When cubic Sn2MgS4 (Fd-3m, #227) is calculated with r2SCAN+rVV10, the reflectance difference between polarizations at 555 nm is 0 points.

When the (010) face of orthorhombic KVO3 (potassium vanadium trioxide) (Pma2, #28) is calculated with r2SCAN meta-GGA, the valence band maximum below the vacuum level is 6.61 eV.